First-principles data

PBEsol predicts that the point defect Bi_Si in tetragonal SrCu₂SiS₄ (I-42m) (site fraction 1/4) has a substitution energy of 3.11 eV.
r²SCAN predicts that the point defect Br_O (next to 1 Sn) in Ruddlesden-Popper Ba₂SnO₄ (I4/mmm) (site fraction 1/20) has a substitution energy of 3.78 eV.
PBEsol predicts that Zn substituting for Mg in LiNbO3-type MgTiO3 (R3c) (1 in 8) has a substitution energy of 2.91 eV.
PBEsol gives the point defect Te_Sb in α-MgAgSb (site fraction 1/8) a substitution energy of 0.07 eV.
r²SCAN gives As substituting for S in Cu2CdGeS2Te2 (Fmm2) (1 in 8) a substitution energy of 1.11 eV.
SevenNet-l3i5 (machine-learned potential) gives Fe substituting for Pd in PtPd6Ag (Fm-3m) (1 in 24) a substitution energy of 0.08 eV.
PBEsol+D3(BJ) predicts that Bi substituting for As in GaAs (P42/mnm) (1 in 16) (remark: doubtful: it includes the strain energy of another functional's geometry) has a substitution energy of 0.99 eV.
PBEsol gives the point defect Cu_Ga in monoclinic Ba₃Ga₂Si₄ (C2/m) (site fraction 1/6) a substitution energy of 0.03 eV.